Task: estimate the transition-state theory on ωB97M-V//r2SCAN+rVV10 result for the reaction O-H* + Hf(MeCp)2Me(OMe) → O-Hf(MeCp)2Me* + MeOH (Hf(MeCp)2Me(OMe) = methoxo(methyl)bis(methylcyclopentadienyl)hafnium) at a full inhibitor layer of ethanol (bound by EtOH + OH* → C2H5O* + H2O; 5.9 per nm²) on a-HfO<sub>2</sub> with a surface OH coverage of 6.7 per nm² (1.19 nm² periodic slab, gas held at 10 Pa) (remark: not checked against measurements; a surface atom is drawn up, over an unknown barrier; one patch of a glass that a learned potential made; the separated products may be too high; with estimated vibrations).
Answer: Arrhenius activation energy of desorption of the gaseous product (250 °C) 0.40 eV and log10 of the rate constant of desorption of the gaseous product in s⁻¹ (250 °C) 11.9

Q: What does transition-state theory on r2SCAN+rVV10 give for the reaction CoCp2 → C10H9Co* + H* (by C-H scission; CoCp2 = bis(cyclopentadienyl)cobalt) at a full inhibitor layer of aniline (bound by aniline → C6H6N* + ½ H2; 1.9 per nm²) on bare Ru(0001) (1.57 nm² cell, gas at 10 Pa) (remark: not checked against measurements; assumes that the H is carried off; with estimated vibrations)?
A: The log10 of the net rate per site in s⁻¹, ignoring competing reactions (150 °C) is 4.3, the log10 of the net rate per site in s⁻¹, ignoring competing reactions (250 °C) is 4.2 and the log10 of the net rate per site in s⁻¹, ignoring competing reactions (350 °C) is 4.2.